Task: estimate the r2SCAN+rVV10 result for the etch step Cl2(g) → Cl (on the site's neighbour Si) + Cl (on the site's own Si), with the surface's Si-Si (the named bond) parted (the first reaction of Cl2 near the Si-Si dimer bond of (*O)(*Si)(*SiCl)SiCl; O inserted in one of its back bonds) on Cl-terminated Si(100)-(2×1) (one Cl per dimer atom) (in-plane cell area of 1.18 nm²) (remark: so low a frequency is only rough).
Answer: lower limit for the imaginary reaction-coordinate frequency of the activated complex 102 cm-1

Task: estimate the r2SCAN+rVV10 result for the reaction O-SiH(NMe2)2* + H2O2 → O-Si(NMe2)2(OH)* + H2O (oxidant's insertion; following O-H* + SiH(NMe2)3 → O-SiH(NMe2)2* + HNMe2; the grafted Si is bonded to one O of the surface) on hydroxylated (101) surface of α-cristobalite SiO2, 4.9 OH nm⁻², all single silanols (surface supercell of 1.63 nm²).
Answer: lower bound on the size of the imaginary frequency along the reaction coordinate at the TS 550 cm-1